Computed values

PBE0-D3(BJ) on r²SCAN+rVV10 geometries gives the reaction Si-O + HCl → Si-Cl + H-O of one molecule with one Si-O bond in B/P co-doped amorphous silica (3 B and 2 P per 14 Si, Si28B6P4O75 supercell) (minimum over the sampled bonds of this type) (remark: the same calculation in r2SCAN+rVV10 missed its lab check on reaction energies; the glass is a bond-switching model) a reaction energy (from the free gas and the empty glass, negative if favourable) of -0.27 eV. harmonic transition-state theory on rev-vdW-DF2 predicts that loss of SiH3 from adsorbed Si3H8, giving SiH3SiH2* and SiH3*, on Si-terminated NiSi2(111) already carrying 1.7 PF3 per nm² (simulation cell of 1.15 nm² in the surface plane) (remark: this method missed its lab check on clean surfaces' barriers; only an estimate, as no saddle converged) has a log10 of the forward rate constant in s⁻¹ (200 °C) of 3.4, a log10 of the forward rate constant in s⁻¹ (300 °C) of 4.9 and a log10 of the forward rate constant in s⁻¹ (400 °C) of 5.9. rev-vdW-DF2 predicts that the band of the bend of OH bonded to Si (mixed with the Si-O stretch of OH bonded to Si; one mode per cell) at the reacting site before the step O-HfCl3* + H2Se → O-HfCl2(SeH)* + HCl (earlier: HfCl4 binds at O-H and loses Cl as HCl) on OH-terminated α-cristobalite SiO2(101) with 4.9 single Si-OH groups per nm² (lateral cell size 1.6 nm²) (remark: such values missed their lab check in r2SCAN+rVV10) has a harmonic wavenumber of 895 cm-1. ωB97M-V/SMD//B3LYP-D4 with 12 explicit outer waters predicts that the aqueous reaction [As(C6H4O2)(OH)4]⁻ + C6H6O2 → [As(C6H4O2)2(OH)2]⁻ + 2 H2O (ligand, in any protonation state: catecholate) (remark: not checked against measurements, and ωB97M-V/SMD's mean absolute error on binding constants is 2.5 log units) has a log10 of the equilibrium constant at 25 °C of 4.9 and a standard Gibbs energy of reaction at 25 °C of -27.7 kJ/mol. r²SCAN+rVV10 gives AlEt3 adsorbed on fluorinated β-Ga2O3(010), with 2.9 terminal F and 8.7 bridging F per nm² (molecular adsorption, coverage 0.73 nm⁻²) (remark: partly dissociated, with a bond stretched by over 18%; the surface is metastable, as it has a lower form; at best metastable, as a reacted form is lower in r2SCAN+rVV10; a bond of the surface opens) a shortest bond from adsorbate C to surface Ga of 1.98 Å, a shortest bond from adsorbate Al to surface F of 1.75 Å and a largest change in Al-C bond length on adsorption of 0.493 Å. r2SCAN meta-GGA predicts that Si vacancy diffusion in RuSi (space group Pm-3m) (diffusion of a constituent element) has a relaxation volume (in the lowest state) of -6.2 Å³ and a relaxation volume (at the transition state) of 0.5 Å³. rev-vdW-DF2//r²SCAN+rVV10 gives the reaction H(surface) + HCl(g) → Cl(surface) + H2(g) on diamond(100)-(2×1), with one H on each dimer atom, after replacing 1.0 H per nm² by Cl (lateral cell area of 1.01 nm²) (remark: r2SCAN+rVV10 missed its lab check on metals) a mean reaction energy (from zero up to this coverage) of 0.52 eV. HSE06 hybrid DFT predicts that a Ga–Zn defect pair (Ga_Al–Zn_Al) in w-AlN (charge 0, spin 1/2, about Cs symmetry, nucleus: Al with 4 N at 1.87 to 1.90 Å, 1.9 Å from the atom with the most spin) has a quadrupole coupling eQVzz/h of ²⁷Al of 4.65 MHz, a field-gradient asymmetry η of 0.46, a net spin on the atom (in its Voronoi cell) of -0.004 electrons, a net s spin on the atom (in its PAW sphere) of -0.003 electrons, a net p spin on the atom (in its PAW sphere) of -0.004 electrons and a net d spin on the atom (in its PAW sphere) of 0.003 electrons. LAK on r²SCAN geometries predicts that an In atom (bonded to 5 O at 2.05 to 2.25 Å) in amorphous 2:3:1 indium-gallium-zinc oxide (non-defective cell, melt-quench realization 5) (remark: such values missed their lab check, which had only other elements; a learned potential made the glass; the sign means little, as η is near 1) has a quadrupole coupling C_Q of ¹¹⁵In of 179 MHz. r²SCAN+rVV10 gives the etch step *W + *OH + HBr(g) → *W-Br + H2O(g) (HBr turning OH into H2O; once the site has reacted with 1 HBr) on O/W(110)-(2×1) at half-monolayer coverage, O in threefold hollows (lateral cell area of 1.13 nm²) (remark: other bonds change too; the saddle covers only a later part of the step; the saddle covers only part of the step) a zero-point correction to the activation barrier (from the adsorbed state) of -0.03 eV and a zero-point correction to the transition-state energy (relative to the separated reactants) of 0.00 eV. rev-vdW-DF2 predicts that an ordered monolayer of the thiol C8H18S (R-SH → RS* + ½ H2, R = octyl) on clean Ni(111) (remark: this kind of calculation missed its lab check) has a packing density with the lowest energy per molecule (out of 3.85, 4.81 and 5.5) of 5.50 molecules/nm². rev-vdW-DF2 predicts that a bilayer of GaSe-type Ga2SSe (Se-Ga-Ga-S from the bottom) on GaSe-type Ga2SSe (S-Ga-Ga-Se from the bottom) sliding from AbbA BccB to AbbA CaaC stacking (sites lettered from the bottom, anions in capitals) (remark: the same calculation in r2SCAN+rVV10 missed its lab check; sensitive to the choice of valence shells) has a width of a shear domain wall (Frenkel-Kontorova model) of 4.45 nm.